the gas-phase reaction Zn(NMe2)2 + HF → ZnF(NMe2) + HNMe2 by ωB97M(2)//PBE0-D3(BJ) (remark: not checked against measurements) => enthalpy of reaction at 298 K -54.6 kJ mol⁻¹
the gas-phase reaction SiH3Br → SiH2Br + H by r²SCAN+rVV10//PBE0-D3(BJ) (remark: not checked against measurements) => enthalpy of reaction at 298 K 360.7 kJ mol⁻¹
gas-phase reaction Al(Me-amd)(CH3)2 → Al(CH3)3 + CH3NCNCH3, Me-amd: N,N'-dimethylacetamidinate by RPBE//PBE0-D3(BJ) (remark: not checked against measurements) => enthalpy of reaction at 298 K 195.4 kJ mol⁻¹
the gas-phase oxidative addition PtCl2(CO)2 + H2 → PtH2Cl2(CO)2 by CCSD(T)//ωB97X-D3(BJ) (remark: the same calculation in ωB97M-V missed its lab check on transition metals' reaction enthalpies) => ΔH$_{rxn}$ at 298 K 72.8 kJ mol⁻¹
gas-phase reaction CH3CH(CH3)NHCCH → CH3CHCH3 + CHCNH by PBE0-D3(BJ) (remark: not checked against measurements) => enthalpy of reaction at 298 K 265.4 kJ mol⁻¹, entropy of reaction at 298 K and 1 bar 191 J/(mol K)
gas-phase reaction HF + SiH(NH2)3 → H2 + SiF(NH2)3, second reactant: a molecular model of a hydride on nitride; surface modeled: silicon nitride by PBE0-D3(BJ)//ωB97X-D3(BJ) (remark: not checked against measurements) => ΔH$_{rxn}$ at 298 K -148.2 kJ mol⁻¹
gas-phase reaction Ge(hfac)2 + H2O → Ge(OH)(hfac) + Hhfac, hfac: hexafluoroacetylacetonato by ωB97M(2)//PBE0-D3(BJ) (remark: not checked against measurements) => enthalpy of reaction at 298 K 24.9 kJ mol⁻¹
gas-phase protolysis Rh(C2H4)2(acac) + CH3OH → Rh(C2H4)2(CH3O) + Hacac, Hacac: acetylacetone (enol), acac: acetylacetonate by ωB97M-V//ωB97X-D3(BJ) (remark: this method missed its lab check on transition metals' reaction enthalpies) => ΔH$_{rxn}$ at 298 K 134.5 kJ mol⁻¹, Δ$_r$G(100 °C, 1 bar) 121.0 kJ mol⁻¹, Δ$_r$G(200 °C, 1 bar) 117.3 kJ mol⁻¹, Δ$_r$G(300 °C, 1 bar) 113.6 kJ mol⁻¹, Δ$_r$G(400 °C, 1 bar) 109.9 kJ mol⁻¹
gas-phase silylation reaction HfCl$_4$ + SiHCl$_3$ → Hf(SiCl$_3$)Cl$_3$ + HCl by r²SCAN-D4//ωB97X-D3(BJ) (remark: not checked against measurements) => ΔH$_{rxn}$ at 298 K 196.8 kJ mol⁻¹
abstraction reaction IrCl3 + H → IrCl2 + HCl in the gas phase by PBE0-D3(BJ)//ωB97X-D3(BJ) (remark: the same calculation in ωB97M-V missed its lab check on transition metals' reaction enthalpies; strong spin-orbit coupling is left out) => ΔH$_{rxn}$ at 298 K -177.1 kJ mol⁻¹
gas-phase reaction CH3CH2OH + cyclo[OSiH2OSiH2OSiH2OSiH2] → CH3CH2OSiH2OSiH2OSiH2OSiH2OH, second reactant: a molecular model of a siloxane ring of four Si; surface modeled: silica by r²SCAN-D4//ωB97X-D3(BJ) (remark: not checked against measurements) => ΔH$_{rxn}$ at 298 K -18.9 kJ mol⁻¹
gas-phase reaction BBr3 + H2O → BBr2(OH) + HBr by ωB97M-V//PBE0-D3(BJ) => enthalpy of reaction at 298 K -70.8 kJ mol⁻¹, Gibbs free energy of reaction at 298 K and 1 bar -72 kJ mol⁻¹, Gibbs free energy of reaction at 500 K and 1 bar -73 kJ mol⁻¹, Gibbs free energy of reaction at 700 K and 1 bar -75 kJ mol⁻¹
gas-phase reaction Al(EtCp)(CH3)2 → Al(cyclo[C(CH2)CHCHCHCH])(CH3)2 + CH3 by optB88-vdW//PBE0-D3(BJ) (remark: not checked against measurements) => enthalpy of reaction at 298 K 281.6 kJ mol⁻¹
gas-phase reaction In(NMe2) → InH + MeN=CH2 by r²SCAN-D4//PBE0-D3(BJ) (remark: not checked against measurements) => enthalpy of reaction at 298 K 154.5 kJ mol⁻¹
gas-phase reaction cyclo[CH2CH2CH2CH2CHCH] → chd + H2, chd: 1,3-cyclohexadiene by ωB97M(2)//PBE0-D3(BJ) (remark: not checked against measurements) => enthalpy of reaction at 298 K 118.5 kJ mol⁻¹
gas-phase reaction Si(OCH3)3(CH2CH2CH3) + cyclo[CH2SiH2CH2SiH2] → Si(OCH3)2(CH2CH2CH3)(CH2SiH2CH2SiH2OCH3), second reactant: a molecular model of a carbosilane ring of two Si; surface modeled: a low-k organosilicate by PBE0-D3(BJ)//ωB97X-D3(BJ) (remark: not checked against measurements) => ΔH$_{rxn}$ at 298 K -87.1 kJ mol⁻¹